{"compound": "triclinic ordered MgSn₀.₂₅Ge₀.₂₅Si₀.₅N₂", "space_group": "P1, no. 1", "system": "uniaxially strained by -2% along [001]", "method": "DFT-PBEsol", "lattice parameter a [Å]": 5.183, "b [Å]": 5.516, "cell parameter along the c axis [Å]": 6.504, "crystallographic density Dx [g/cm³]": 4.079, "mean NN distance [Å]": 1.865, "minimum distance from N to its nearest neighbors [Å]": 1.735}
{"compound": "Mn3NiN", "space_group": "P4/mmm", "system": "-0.5% uniaxial strain along [110]", "method": "DFT-PBEsol", "lattice parameter a [Å]": 3.686, "cell parameter along the c axis [Å]": 3.732, "crystallographic density Dx [g/cm³]": 7.777, "mean NN distance [Å]": 1.999, "minimum distance from N to its nearest neighbors [Å]": 1.843, "longest N bond length in the first coordination shell [Å]": 1.866}